Relaxed structures from a DFT study of Pb on Al's site in YAl3N4 (Cm)

They can include metastable forms and reference structures, such as a clean host or a free molecule. Learned potentials proposed many of the starting structures, and made any amorphous part.

A periodic cell (Al26N36PbY9, charge -3), relaxed in r2SCAN with forces of up to 0.21 eV/Å left:
72
Lattice="0 -9.8123 0 9.1326 0 5.0285 -8.6343 -4.9061 5.0669" pbc="T T T"
N 0.045 -8.192 1.242
N 0.047 -1.614 1.234
N 0.183 -4.902 1.315
N 2.534 -9.806 1.567
Al 1.728 -8.197 2.031
Al 1.727 -1.604 2.024
Al 1.881 -4.904 2.058
Al -1.381 -8.178 2.41
Al -1.303 -4.905 2.429
Al -1.378 -1.629 2.408
Al 4.287 -9.818 2.518
N -1.272 -9.808 3.434
N -1.186 -6.54 3.374
N 4.723 -4.911 3.391
N -1.19 -3.264 3.368
N 4.598 -8.157 3.502
N 4.582 -1.663 3.515
N 1.224 -8.196 3.842
N 1.219 -1.595 3.825
N 1.332 -4.899 3.916
N -4.543 -12.995 3.966
N -4.603 -9.818 3.993
N -4.538 -6.641 3.965
Al 0.365 -9.806 4.377
N 6.89 -9.821 4.369
Al 0.415 -6.559 4.408
Al 6.332 -4.91 4.438
Al 0.416 -3.237 4.394
Al -5.462 -11.452 4.5
Al -5.46 -8.182 4.501
Al 6.204 -8.179 4.573
Al 6.196 -1.643 4.581
Al -5.241 -4.912 4.752
Y 3.258 -4.914 5.034
Y 3.023 -11.491 5.102
Y -2.704 -9.814 5.1
Y 3.054 -8.159 5.087
Y -2.604 -6.489 5.107
Y -2.61 -3.333 5.099
N -3.672 -4.915 5.959
N 0.53 -12.658 6.296
N 0.491 -6.936 6.332
N -2.517 -11.489 6.44
N 3.361 -9.823 6.385
N -2.525 -8.147 6.447
N 3.464 -6.529 6.374
N 3.469 -3.309 6.382
N -5.823 -11.46 6.516
N 0.131 -9.806 6.524
N -5.823 -8.162 6.514
N 6.077 -4.912 6.491
N 5.991 -8.147 6.579
N 5.992 -1.673 6.585
Pb -0.619 -4.886 6.99
Al -0.765 -11.418 7.103
Al 5.072 -9.819 7.132
Al -0.779 -8.205 7.116
Al 5.114 -6.547 7.177
Al 5.117 -3.274 7.179
Al -4.051 -11.492 7.517
Al 1.912 -9.817 7.529
Al -4.058 -8.137 7.522
Al 2.045 -6.544 7.553
Al 2.04 -3.287 7.552
N 2.065 -11.44 8.518
N 2.069 -8.2 8.517
N 2.265 -4.919 8.576
N -1.437 -11.468 9.006
N -1.444 -8.162 9.013
Y 0.432 -4.898 9.896
Y 0.502 -11.437 10.057
Y 0.501 -8.183 10.054

A periodic cell (Al26N36PbY9, charge -2, atomic moments summing to 0.6 μB), relaxed in r2SCAN with forces of up to 0.21 eV/Å left:
72
Lattice="0 -9.8123 0 9.1326 0 5.0285 -8.6343 -4.9061 5.0669" pbc="T T T"
N 0.062 -8.16 1.284
N 0.181 -4.904 1.318
N 0.063 -1.647 1.281
N 2.507 -9.809 1.543
Al 1.74 -8.173 2.064
Al 1.874 -4.905 2.069
Al 1.74 -1.634 2.06
Al -1.375 -8.179 2.427
Al -1.294 -4.905 2.443
Al -1.374 -1.63 2.426
Al 4.286 -9.813 2.468
N -1.25 -9.81 3.443
N -1.184 -6.543 3.395
N 4.718 -4.909 3.4
N -1.186 -3.264 3.392
N 4.659 -8.193 3.471
N 4.653 -1.621 3.475
N -4.592 -12.999 3.934
N 1.252 -8.195 3.888
N -4.596 -6.63 3.931
N 1.306 -4.903 3.931
N 1.25 -1.608 3.881
N -4.598 -9.814 4.004
N 7.042 -9.816 4.333
Al 0.381 -9.809 4.418
Al 0.419 -6.568 4.431
Al 6.324 -4.909 4.448
Al 0.42 -3.239 4.425
Al -5.478 -11.44 4.5
Al -5.481 -8.189 4.5
Al 6.256 -8.178 4.557
Al 6.253 -1.637 4.56
Al -5.268 -4.909 4.709
Y 3.23 -4.913 5.03
Y 3.112 -11.464 5.069
Y -2.691 -9.817 5.109
Y 3.124 -8.178 5.064
Y -2.669 -6.512 5.051
Y -2.666 -3.309 5.052
N -3.681 -4.911 5.909
N 3.453 -6.539 6.349
N 0.451 -12.746 6.375
N -2.521 -11.493 6.432
N 3.363 -9.82 6.396
N -2.525 -8.14 6.433
N 0.435 -6.871 6.39
N 3.458 -3.29 6.353
N -5.817 -11.462 6.533
N 0.122 -9.811 6.518
N -5.816 -8.161 6.533
N 6.074 -4.91 6.497
N 5.999 -8.162 6.561
N 6.002 -1.655 6.561
Pb -0.748 -4.903 6.975
Al -0.786 -11.425 7.119
Al -0.791 -8.203 7.123
Al 5.103 -6.548 7.147
Al 5.107 -3.27 7.148
Al 5.066 -9.816 7.152
Al -4.036 -11.49 7.518
Al 1.897 -9.817 7.516
Al -4.037 -8.138 7.52
Al 2.038 -6.563 7.531
Al 2.04 -3.257 7.53
N 2.053 -11.432 8.517
N 2.052 -8.204 8.515
N 2.166 -4.911 8.496
N -1.439 -11.462 9.007
N -1.444 -8.166 9.01
Y 0.535 -4.903 10.007
Y 0.496 -11.438 10.062
Y 0.493 -8.183 10.061

A periodic cell (Al26N36PbY9, atomic moments summing to 0.8 μB), relaxed in r2SCAN with forces of up to 0.11 eV/Å left:
72
Lattice="0 -9.8123 0 9.1326 0 5.0285 -8.6343 -4.9061 5.0669" pbc="T T T"
N 0.127 -8.172 1.325
N 0.161 -4.906 1.328
N 0.129 -1.64 1.324
Al 1.84 -8.18 2.049
Al 1.84 -1.63 2.049
Al 1.864 -4.905 2.068
Al -1.348 -8.18 2.446
Al -1.317 -4.909 2.442
Al -1.347 -1.639 2.444
N -1.23 -9.816 3.433
N -1.197 -6.539 3.421
N 4.716 -4.909 3.412
N -1.198 -3.278 3.422
N 4.677 -8.178 3.457
N 4.678 -1.642 3.458
N 1.287 -8.205 3.88
N 1.288 -4.903 3.931
N 1.287 -1.603 3.881
N -4.618 -9.812 3.99
N -4.675 -6.544 3.956
N -4.671 -3.267 3.957
N 7.042 -9.81 4.322
Al 0.394 -9.811 4.426
Al 0.428 -6.581 4.397
Al 0.428 -3.229 4.398
Al -5.518 -11.435 4.5
Al -5.519 -8.19 4.5
Al -5.525 -4.905 4.492
Al 6.319 -4.905 4.452
Al 6.248 -8.133 4.562
Al 6.249 -1.676 4.562
Y -2.736 -13.056 4.995
Y 3.159 -11.45 5.049
Y 3.16 -8.181 5.048
Y -2.739 -6.575 4.991
Y 3.217 -4.908 5.021
Y -2.694 -9.815 5.075
N -2.819 -4.91 6.292
N 0.303 -12.807 6.376
N -2.557 -11.473 6.407
N 3.36 -9.816 6.395
N -2.556 -8.156 6.406
N 0.305 -6.822 6.374
N 3.4 -6.536 6.362
N 3.403 -3.282 6.364
N -5.812 -11.451 6.519
N 0.11 -9.813 6.502
N -5.811 -8.172 6.519
N -5.874 -4.905 6.503
N 6.047 -4.907 6.503
N 6.003 -8.148 6.569
N 6.005 -1.664 6.567
Al -0.841 -11.402 7.119
Al 5.059 -9.813 7.148
Al -0.841 -8.224 7.118
Al 5.067 -6.528 7.131
Al 5.071 -3.285 7.131
Pb -0.784 -4.91 7.193
Al -4.045 -11.464 7.516
Al 1.878 -9.818 7.5
Al -4.044 -8.166 7.516
Al 1.957 -6.589 7.495
Al -4.152 -4.91 7.534
Al 1.958 -3.234 7.495
N 1.999 -4.911 8.443
N 2.021 -11.437 8.498
N 2.02 -8.2 8.498
N -1.441 -11.457 9.006
N -1.441 -8.164 9.004
Y 0.497 -11.444 10.076
Y 0.496 -8.181 10.076
Y 0.5 -4.905 10.091

A periodic cell (Al26N36PbY9, charge -3), relaxed in r2SCAN with forces of up to 0.13 eV/Å left:
72
Lattice="0 -9.8123 0 9.1326 0 5.0285 -8.6343 -4.9061 5.0669" pbc="T T T"
Y -0.007 -9.738 0.103
Y 0.127 -6.413 0.087
N 0.189 -8.079 1.431
N 0.087 -4.69 1.375
N 0.168 -1.633 1.369
Al 1.963 -1.664 1.971
Al 1.99 -8.068 2.061
Al -1.502 -8.099 2.279
Al -1.482 -1.697 2.285
Al 1.546 -4.195 2.399
Al -1.399 -4.843 2.479
N -1.931 -9.809 2.772
N 4.783 -8.171 3.352
N -1.326 -6.544 3.356
N 4.681 -4.929 3.446
N 4.67 -1.618 3.389
N -1.308 -3.178 3.502
N 1.723 -2.649 3.556
N 1.669 -7.74 3.891
N -4.583 -6.527 3.939
N -4.621 -3.338 3.865
N -4.547 -9.85 4.012
N 7.273 -6.538 4.046
N 7.132 -3.258 3.971
N 7.216 -0.014 3.977
N 0.96 -4.995 4.067
Al 6.343 -8.141 4.418
Al 0.302 -6.636 4.433
Al -5.509 -4.927 4.45
Al 6.248 -1.658 4.441
Al -5.43 -11.483 4.48
Al -5.423 -8.215 4.466
Al 6.287 -4.907 4.495
Pb 0.504 -9.626 4.64
Al 0.301 -3.343 4.566
Y -2.495 -9.794 4.946
Y 2.995 -4.941 4.898
Y 3.114 -1.641 4.995
Y -2.804 -13.031 5.114
Y 3.446 -8.212 5.136
Y -2.693 -6.57 5.07
N 5.894 -8.023 6.305
N 3.268 -3.341 6.316
N 5.933 -1.817 6.336
N -5.584 -11.638 6.356
N -2.452 -11.367 6.415
N -2.591 -8.222 6.412
N -5.737 -8.142 6.355
N 3.322 -6.465 6.379
N -2.531 -4.907 6.384
N 3.493 -9.886 6.491
N -5.794 -4.912 6.496
N 6.016 -4.894 6.491
N 0.108 -13.057 6.586
N 0.072 -6.572 6.605
Al 4.98 -3.332 7.027
N 0.181 -9.779 7.126
Al 5.03 -6.465 7.088
Al 5.293 -9.867 7.178
Al -0.904 -8.207 7.206
Al -0.85 -4.921 7.182
Al -0.812 -11.404 7.281
Al -4.031 -11.424 7.445
Al -4.094 -8.206 7.486
Al 1.881 -6.547 7.504
Al -4.032 -4.902 7.493
Al 1.899 -3.294 7.536
Al 2.026 -9.833 7.622
N 2.126 -8.147 8.509
N 1.962 -4.931 8.543
N 2.079 -11.515 8.553
Y 0.492 -8.088 9.962

A periodic cell (Al53N72PbY18, charge +1), relaxed in r2SCAN:
144
Lattice="-6.4205 -3.2708 -10.0826 -5.9223 -11.4476 0.0128 -11.8446 6.5415 0.0256" pbc="T T T"
Y -12.345 -8.181 -10.059
Y -12.34 -4.906 -10.057
Y -18.245 -3.269 -10.051
Y -18.242 3.274 -10.029
N -12.188 -13.075 -8.689
N -12.192 -9.82 -8.718
N -18.109 -8.18 -8.726
N -12.205 -6.546 -8.719
N -18.109 -4.906 -8.714
N -12.201 -3.265 -8.722
N -18.125 -1.625 -8.709
N -12.202 -0.002 -8.736
N -18.118 1.63 -8.679
N -15.45 -9.819 -8.598
N -21.374 -8.178 -8.593
N -9.523 -8.173 -8.604
N -15.452 -6.544 -8.604
N -21.352 -4.888 -8.615
N -9.547 -4.917 -8.625
N -15.456 -3.268 -8.605
N -9.546 -1.62 -8.635
N -15.441 -0.018 -8.635
Al -10.485 -9.801 -7.986
Al -16.409 -8.179 -7.982
Al -22.287 -6.495 -8.01
Al -10.506 -6.549 -7.983
Al -16.408 -4.909 -7.974
Al -10.5 -3.264 -7.985
Al -16.416 -1.648 -7.976
Al -10.507 0.009 -7.993
Al -16.372 1.591 -8.026
Al -7.815 -4.959 -7.681
Al -7.814 -1.58 -7.687
Al -13.684 -9.802 -7.62
Al -19.588 -8.179 -7.617
Al -13.695 -6.539 -7.62
Al -19.59 -4.905 -7.613
Al -13.688 -3.266 -7.618
Al -19.605 -1.647 -7.6
Al -13.681 -0.005 -7.631
N -7.824 -3.269 -6.756
N -13.537 1.634 -6.655
N -13.558 -11.441 -6.627
N -13.561 -8.171 -6.636
N -19.458 -6.547 -6.64
N -7.64 -6.547 -6.633
N -13.575 -4.904 -6.64
N -19.486 -3.283 -6.614
N -13.578 -1.627 -6.632
N -4.991 -1.42 -6.173
N -11.054 -9.762 -6.118
N -16.966 -8.184 -6.115
N -11.062 -6.522 -6.119
N -16.976 -4.919 -6.108
N -11.097 -3.264 -6.127
N -16.986 -1.682 -6.108
N -11.056 -0.007 -6.125
N -16.842 1.422 -6.15
Al -11.949 -11.355 -5.598
Al -11.951 -8.149 -5.607
Al -17.847 -6.552 -5.611
Al -11.968 -4.905 -5.613
Al -17.87 -3.3 -5.589
Pb -5.995 -3.268 -5.552
Al -11.966 -1.625 -5.609
Al -17.875 -0.09 -5.58
Al -11.927 1.634 -5.626
Y -9.13 -9.81 -5.022
Y -15.047 -8.174 -5.019
Y -20.871 -6.518 -4.971
Y -9.142 -6.54 -5.025
Y -15.056 -4.903 -5.017
Y -9.215 -3.271 -5.018
Y -15.064 -1.639 -5.013
Y -9.136 -0.006 -5.03
Y -14.955 1.613 -4.989
N -8.966 -11.432 -3.653
N -8.978 -8.172 -3.68
N -14.912 -6.539 -3.671
N -8.979 -4.903 -3.677
N -14.902 -3.27 -3.667
N -8.975 -1.642 -3.68
N -8.985 1.631 -3.689
N -14.926 3.269 -3.652
N -12.24 -8.172 -3.567
N -18.177 -6.544 -3.56
N -6.31 -6.54 -3.565
N -12.235 -4.906 -3.567
N -12.226 -1.639 -3.564
N -14.892 -0.016 -3.648
N -6.313 0.001 -3.573
N -12.252 1.634 -3.578
N -18.152 -3.27 -3.545
N -6.322 -3.273 -3.31
Al -7.276 -8.184 -2.937
Al -13.204 -6.54 -2.938
Al -7.315 -4.951 -2.879
Al -19.104 -4.892 -2.896
Al -13.196 -3.272 -2.936
Al -7.311 -1.593 -2.88
Al -13.184 -0.014 -2.92
Al -7.282 1.645 -2.946
Al -13.196 3.269 -2.92
Al -10.47 -8.175 -2.579
Al -16.397 -6.542 -2.569
Al -10.472 -4.911 -2.565
Al -16.385 -3.271 -2.56
Al -10.466 -1.632 -2.567
Al -4.538 0.004 -2.578
Al -10.472 1.636 -2.586
Al -4.482 -3.272 -2.486
Al -16.376 -0.002 -2.546
N -10.343 -9.807 -1.595
N -10.345 -6.546 -1.589
N -16.279 -4.909 -1.576
N -4.399 -4.926 -1.562
N -10.34 -3.271 -1.592
N -16.261 -1.639 -1.573
N -4.404 -1.614 -1.572
N -10.344 0.006 -1.597
N -10.354 3.268 -1.601
N -7.838 -8.177 -1.07
N -13.775 -6.543 -1.074
N -13.766 -3.274 -1.068
N -13.745 -0.002 -1.056
N -1.899 0.008 -1.064
N -7.845 1.635 -1.085
N -13.776 3.273 -1.058
N -7.863 -4.922 -1.043
N -7.86 -1.622 -1.044
Al -8.732 -9.807 -0.572
Al -14.653 -4.907 -0.571
Al -14.64 -1.631 -0.56
Al -2.801 -1.619 -0.559
Al -8.731 3.265 -0.584
Al -8.742 -6.556 -0.542
Al -8.739 -3.272 -0.544
Al -8.739 0.012 -0.549
Al -14.639 1.621 -0.519
Y -5.909 -8.18 0.011
Y -11.851 -6.543 0.013
Y -11.84 -3.27 0.021
Y -5.917 1.633 0.003
Y -11.837 3.276 0.021

A periodic cell (Al53N72PbY18, charge -1), relaxed in r2SCAN with forces of up to 0.15 eV/Å left:
144
Lattice="-6.4205 -3.2708 -10.0826 -5.9223 -11.4476 0.0128 -11.8446 6.5415 0.0256" pbc="T T T"
Y -12.261 -4.899 -10.034
Y -6.409 -3.264 -10.031
Y -12.241 -1.649 -10.031
N -12.222 -9.807 -8.759
N -9.628 -5.065 -8.774
N -9.639 -1.473 -8.803
N -12.219 -13.062 -8.679
N -18.129 -8.17 -8.731
N -12.251 -6.591 -8.741
N -18.113 -4.894 -8.707
N -12.106 -3.274 -8.659
N -18.131 -1.63 -8.713
N -15.458 -0.021 -8.652
N -12.248 0.037 -8.736
N -18.146 1.633 -8.66
N -15.479 -9.786 -8.608
N -21.39 -8.178 -8.604
N -9.524 -8.21 -8.61
N -15.478 -6.533 -8.592
N -21.361 -4.886 -8.643
N -15.445 -3.258 -8.588
Al -10.512 -9.806 -8.016
Al -16.427 -8.166 -7.982
Al -10.54 -6.601 -8.027
Al -22.308 -6.481 -7.991
Al -16.409 -4.897 -7.968
Al -16.419 -1.649 -7.975
Al -10.539 0.057 -8.015
Al -16.393 1.582 -7.998
Al -10.296 -3.27 -7.934
Al -7.934 -4.969 -7.783
Al -7.938 -1.562 -7.798
Al -13.703 -9.796 -7.64
Al -19.608 -8.177 -7.619
Al -13.718 -6.545 -7.631
Al -19.609 -4.905 -7.616
Al -13.632 -3.264 -7.605
Al -19.616 -1.65 -7.605
Al -13.711 0.007 -7.63
N -8.403 -3.261 -7.189
N -13.591 -11.45 -6.666
N -7.661 -6.532 -6.668
N -13.589 -8.171 -6.638
N -19.457 -6.546 -6.642
N -13.576 -4.915 -6.639
N -19.5 -3.286 -6.611
N -13.579 -1.614 -6.622
N -13.54 1.644 -6.648
N -10.855 -12.81 -6.184
N -11.096 -9.748 -6.154
N -16.788 1.37 -6.167
N -16.972 -8.182 -6.114
N -11.072 -6.524 -6.144
N -16.98 -4.919 -6.105
N -11.124 -3.262 -6.055
N -17.014 -1.697 -6.118
N -11.043 -0.003 -6.127
Al -11.949 -11.381 -5.649
Al -11.969 -8.143 -5.626
Al -17.853 -6.551 -5.61
Al -11.965 -4.898 -5.606
Al -17.886 -3.304 -5.586
Pb -6.139 -3.265 -5.562
Al -11.961 -1.626 -5.594
Al -17.872 -0.061 -5.621
Al -11.929 1.63 -5.625
Y -9.178 -9.822 -5.053
Y -9.153 -3.26 -5.088
Y -15.054 -8.186 -5.008
Y -20.893 -6.54 -4.97
Y -9.146 -6.524 -5.049
Y -15.057 -4.903 -5.022
Y -15.094 -1.627 -5.028
Y -9.113 -0.018 -5.018
Y -14.98 1.621 -4.986
N -8.95 -11.424 -3.675
N -8.982 -8.17 -3.722
N -14.914 -6.536 -3.677
N -8.979 -4.883 -3.703
N -14.901 -3.263 -3.678
N -8.948 -1.664 -3.672
N -8.964 1.622 -3.679
N -12.251 -8.165 -3.588
N -18.165 -6.55 -3.559
N -6.308 -6.53 -3.57
N -12.243 -4.909 -3.555
N -14.882 -0.026 -3.648
N -6.31 -0.009 -3.587
N -12.233 1.627 -3.579
N -14.925 3.26 -3.63
N -18.145 -3.269 -3.55
N -12.219 -1.632 -3.545
Al -7.276 -8.162 -2.973
N -6.307 -3.289 -3.042
Al -13.206 -6.535 -2.943
Al -19.101 -4.891 -2.902
Al -7.32 -4.899 -2.864
Al -13.195 -3.269 -2.939
Al -13.178 -0.019 -2.921
Al -7.253 1.625 -2.936
Al -13.194 3.256 -2.923
Al -7.282 -1.65 -2.829
Al -10.479 -8.168 -2.615
Al -16.392 -6.545 -2.565
Al -10.456 -4.897 -2.579
Al -16.385 -3.272 -2.565
Al -10.443 -1.638 -2.572
Al -4.537 -0.002 -2.609
Al -10.457 1.628 -2.585
Al -4.506 -3.28 -2.464
Al -16.37 0.001 -2.55
N -10.352 -9.799 -1.656
N -10.361 -6.551 -1.615
N -16.289 -4.91 -1.573
N -10.337 -3.264 -1.58
N -16.253 -1.644 -1.579
N -4.369 -1.588 -1.594
N -10.31 0.007 -1.594
N -10.326 3.259 -1.604
N -4.344 -4.955 -1.545
N -7.833 -8.15 -1.118
N -13.783 -6.541 -1.081
N -13.768 -3.282 -1.072
N -13.717 -0.022 -1.057
N -1.892 0.023 -1.074
N -7.782 1.634 -1.061
N -13.722 3.251 -1.064
N -7.923 -4.934 -1.03
N -7.842 -1.602 -0.982
Al -8.743 -9.771 -0.631
Al -8.764 -6.555 -0.555
Al -14.664 -4.909 -0.563
Al -14.638 -1.633 -0.561
Al -2.788 -1.645 -0.6
Al -8.703 3.249 -0.578
Al -8.734 -3.256 -0.525
Al -8.704 0.021 -0.528
Al -14.609 1.607 -0.517
Y -5.949 -4.909 -0.052
Y -5.917 -8.187 -0.009
Y -11.859 -6.527 -0.006
Y -11.843 -3.253 0.021
Y -11.8 0.002 0.02
Y -11.8 3.283 0.026

A periodic cell (Al53N72PbY18, charge -3), relaxed in r2SCAN:
144
Lattice="-6.4205 -3.2708 -10.0826 -5.9223 -11.4476 0.0128 -11.8446 6.5415 0.0256" pbc="T T T"
Y -12.235 -4.897 -10.049
Y -6.393 -3.263 -10.028
Y -12.203 -1.64 -10.031
Y -18.146 0.003 -10.044
N -12.258 -9.779 -8.804
N -12.266 -6.591 -8.756
N -9.64 -5.089 -8.797
N -9.66 -1.431 -8.85
N -12.225 -13.027 -8.724
N -18.149 -8.162 -8.737
N -21.358 -4.855 -8.728
N -18.14 -4.903 -8.711
N -12.107 -3.271 -8.669
N -18.148 -1.658 -8.718
N -15.45 -0.061 -8.724
N -12.264 0.052 -8.742
N -18.133 1.629 -8.664
N -15.509 -9.766 -8.635
N -21.398 -8.175 -8.618
N -9.541 -8.218 -8.629
N -15.494 -6.524 -8.603
N -15.457 -3.271 -8.6
Al -10.55 -9.791 -8.044
Al -16.446 -8.155 -7.987
Al -10.546 -6.598 -8.045
Al -22.32 -6.409 -8.02
Al -16.436 -4.908 -7.974
Al -16.441 -1.674 -7.973
Al -10.546 0.07 -8.028
Al -16.382 1.523 -8.004
Al -10.282 -3.269 -7.942
Al -7.92 -4.962 -7.792
Al -7.931 -1.553 -7.827
Al -13.732 -9.758 -7.674
Al -19.632 -8.18 -7.621
Al -13.729 -6.519 -7.647
Al -19.652 -4.926 -7.627
Al -13.638 -3.255 -7.623
Al -19.65 -1.682 -7.625
Al -13.729 0.01 -7.634
N -8.446 -3.248 -7.319
N -13.641 -11.407 -6.709
N -13.636 -8.132 -6.651
N -7.697 -6.569 -6.7
N -19.485 -6.561 -6.632
N -13.565 -4.891 -6.65
N -19.546 -3.319 -6.62
N -13.574 -1.619 -6.632
N -13.557 1.644 -6.642
N -10.764 -12.471 -6.303
N -16.676 1.017 -6.266
N -11.159 -9.638 -6.198
N -11.086 -6.487 -6.162
N -16.985 -8.192 -6.124
N -16.997 -4.962 -6.115
N -11.045 -3.243 -6.052
N -17.055 -1.818 -6.133
N -11.049 0.003 -6.143
Al -11.988 -11.298 -5.721
Al -17.901 -0.155 -5.673
Al -12.002 -8.08 -5.646
Al -17.881 -6.572 -5.601
Al -11.933 -4.848 -5.622
Al -17.927 -3.368 -5.59
Al -11.937 -1.64 -5.603
Al -11.944 1.623 -5.625
Pb -5.815 -3.295 -5.405
Y -9.26 -9.91 -5.1
Y -9.161 -6.544 -5.069
Y -8.942 -3.273 -5.145
Y -15.135 -1.547 -5.076
Y -15.076 -8.182 -5.004
Y -15.062 -4.865 -5.049
Y -9.12 -0.04 -5.032
Y -15.043 1.703 -4.998
Y -15.062 4.83 -5.006
N -8.989 -8.227 -3.778
N -8.938 -11.476 -3.692
N -14.887 -6.506 -3.704
N -8.986 -4.895 -3.726
N -14.902 -3.21 -3.726
N -8.937 -1.685 -3.682
N -14.866 0.022 -3.668
N -8.931 1.606 -3.701
N -12.247 -8.15 -3.603
N -6.317 -6.559 -3.575
N -12.239 -4.886 -3.572
N -18.143 -3.3 -3.555
N -12.203 -1.617 -3.556
N -6.297 -0.007 -3.591
N -12.159 1.62 -3.578
N -18.094 -6.549 -3.548
N -14.779 3.266 -3.519
Al -7.29 -8.195 -3.01
Al -13.188 -6.515 -2.963
Al -13.201 -3.241 -2.974
Al -13.168 0.008 -2.951
Al -7.227 1.615 -2.952
Al -19.101 -4.924 -2.919
Al -7.334 -4.918 -2.877
N -6.316 -3.311 -2.913
Al -13.102 3.255 -2.889
Al -7.278 -1.661 -2.827
Al -10.469 -8.182 -2.647
Al -16.356 -6.529 -2.576
Al -10.456 -4.882 -2.609
Al -16.375 -3.265 -2.592
Al -10.432 -1.65 -2.597
Al -16.351 0.009 -2.573
Al -4.515 -0.022 -2.624
Al -10.42 1.614 -2.598
Al -4.453 -3.286 -2.483
N -10.345 -9.809 -1.683
N -10.364 -6.558 -1.649
N -16.267 -4.898 -1.582
N -10.334 -3.265 -1.584
N -16.241 -1.639 -1.612
N -4.343 -1.593 -1.595
N -10.282 0 -1.6
N -10.286 3.258 -1.64
N -4.311 -4.965 -1.547
N -7.843 -8.157 -1.154
N -13.767 -6.531 -1.099
N -13.763 -3.272 -1.105
N -13.688 -0.014 -1.083
N -1.874 0.017 -1.08
N -7.748 1.624 -1.076
N -7.946 -4.947 -1.037
N -7.833 -1.604 -0.973
N -13.647 3.247 -1.005
Al -8.736 -9.778 -0.654
Al -8.772 -6.564 -0.577
Al -14.654 -4.899 -0.569
Al -2.759 -1.663 -0.598
Al -14.63 -1.615 -0.599
Al -8.669 3.24 -0.605
Al -8.733 -3.256 -0.533
Al -8.684 0.018 -0.53
Al -14.579 1.612 -0.521
Y -5.919 -8.159 -0.057
Y -5.95 -4.878 -0.109
Y -11.846 -6.519 -0.019
Y -11.851 -3.256 0.003
Y -11.788 -0.011 0.002

A periodic cell (Al53N72PbY18, charge -2, atomic moments summing to 0.6 μB), relaxed in r2SCAN with forces of up to 0.10 eV/Å left:
144
Lattice="-6.4205 -3.2708 -10.0826 -5.9223 -11.4476 0.0128 -11.8446 6.5415 0.0256" pbc="T T T"
Y -18.263 -6.529 -10.054
Y -12.244 -4.895 -10.017
Y -6.391 -3.263 -10.014
Y -12.215 -1.648 -10.012
Y -18.181 -0.002 -10.039
N -12.237 -9.792 -8.762
N -9.62 -5.071 -8.762
N -9.636 -1.458 -8.804
N -12.214 -13.038 -8.694
N -18.136 -8.166 -8.715
N -12.252 -6.589 -8.728
N -21.352 -4.863 -8.68
N -18.123 -4.902 -8.693
N -18.136 -1.65 -8.699
N -15.444 -0.053 -8.68
N -12.251 0.042 -8.722
N -18.13 1.622 -8.657
N -15.492 -9.777 -8.605
N -21.39 -8.178 -8.592
N -9.527 -8.21 -8.603
N -15.48 -6.529 -8.58
N -15.444 -3.27 -8.58
N -12.096 -3.27 -8.641
Al -10.526 -9.792 -8.015
Al -16.433 -8.161 -7.966
Al -10.535 -6.592 -8.017
Al -22.308 -6.432 -7.996
Al -16.42 -4.906 -7.954
Al -16.425 -1.672 -7.961
Al -10.537 0.059 -8.005
Al -16.379 1.537 -7.993
Al -10.272 -3.269 -7.921
Al -7.91 -4.97 -7.771
Al -7.918 -1.555 -7.792
Al -13.717 -9.773 -7.641
Al -19.617 -8.18 -7.6
Al -13.717 -6.529 -7.619
Al -19.628 -4.919 -7.606
Al -13.628 -3.258 -7.595
Al -19.63 -1.67 -7.6
Al -13.715 0.006 -7.615
N -8.395 -3.256 -7.235
N -13.615 -11.42 -6.671
N -7.676 -6.558 -6.666
N -13.61 -8.148 -6.626
N -19.47 -6.555 -6.615
N -13.561 -4.899 -6.625
N -19.522 -3.307 -6.601
N -13.568 -1.618 -6.61
N -13.545 1.64 -6.623
N -10.805 -12.593 -6.246
N -11.122 -9.674 -6.161
N -16.728 1.151 -6.218
N -16.974 -8.19 -6.101
N -11.072 -6.499 -6.134
N -16.984 -4.947 -6.092
N -17.026 -1.778 -6.111
N -11.043 -0.001 -6.118
N -11.061 -3.249 -6.03
Al -11.966 -11.317 -5.675
Al -11.981 -8.102 -5.619
Al -17.864 -6.566 -5.584
Al -11.937 -4.867 -5.596
Al -17.904 -3.345 -5.572
Al -11.941 -1.635 -5.58
Al -17.88 -0.131 -5.638
Al -11.933 1.626 -5.603
Pb -5.926 -3.276 -5.464
Y -9.215 -9.872 -5.059
Y -9.028 -3.268 -5.103
Y -15.061 -8.182 -4.99
Y -9.147 -6.538 -5.041
Y -15.052 -4.88 -5.019
Y -15.106 -1.584 -5.036
Y -9.112 -0.03 -5.008
Y -15.018 1.672 -4.982
Y -15.026 4.864 -4.986
N -8.938 -11.463 -3.671
N -8.979 -8.204 -3.734
N -14.892 -6.518 -3.675
N -8.972 -4.89 -3.697
N -14.892 -3.233 -3.687
N -8.931 -1.675 -3.66
N -14.866 0.01 -3.65
N -8.939 1.616 -3.675
N -12.241 -8.156 -3.577
N -6.306 -6.549 -3.558
N -6.295 -0.006 -3.572
N -12.188 1.627 -3.558
N -18.122 -6.552 -3.534
N -12.233 -4.897 -3.547
N -18.139 -3.287 -3.535
N -12.203 -1.619 -3.534
N -14.852 3.265 -3.546
Al -7.278 -8.18 -2.975
N -6.303 -3.302 -2.966
Al -13.188 -6.525 -2.935
Al -19.096 -4.912 -2.897
Al -13.189 -3.252 -2.942
Al -13.168 0.002 -2.924
Al -7.232 1.62 -2.927
Al -13.148 3.257 -2.889
Al -7.319 -4.914 -2.849
Al -7.271 -1.652 -2.807
Al -10.466 -8.177 -2.614
Al -16.367 -6.536 -2.556
Al -10.449 -4.888 -2.578
Al -16.372 -3.27 -2.565
Al -10.429 -1.645 -2.568
Al -16.352 0.006 -2.55
Al -4.517 -0.013 -2.599
Al -10.431 1.621 -2.577
Al -4.472 -3.283 -2.44
N -10.341 -9.805 -1.651
N -10.355 -6.554 -1.616
N -16.267 -4.903 -1.562
N -10.329 -3.264 -1.564
N -16.237 -1.64 -1.587
N -4.354 -1.589 -1.57
N -10.289 0.003 -1.582
N -10.296 3.259 -1.61
N -4.325 -4.964 -1.524
N -7.832 -8.156 -1.118
N -13.766 -6.536 -1.072
N -13.757 -3.277 -1.075
N -13.697 -0.015 -1.058
N -1.875 0.018 -1.062
N -7.755 1.628 -1.052
N -7.929 -4.942 -1.014
N -7.829 -1.604 -0.958
N -13.685 3.249 -1.017
Al -8.731 -9.778 -0.624
Al -2.769 -1.651 -0.577
Al -14.626 -1.623 -0.569
Al -8.68 3.242 -0.577
Al -8.762 -6.561 -0.548
Al -14.651 -4.904 -0.548
Al -8.728 -3.256 -0.511
Al -8.687 0.019 -0.514
Al -14.591 1.608 -0.499
Y -5.945 -4.892 -0.057
Y -5.909 -8.167 -0.023
Y -11.846 -6.526 0.006
Y -11.79 -0.006 0.024
